Computed values

LiMg30IrV16O72 (space group P3)
functional: r2SCAN
density: 4.05 g cm⁻³
atomisation energy per atom: 5.55 eV atom⁻¹

Al2GeO5 (space group Cc)
functional: HSE06
calculated energy gap: 5.99 eV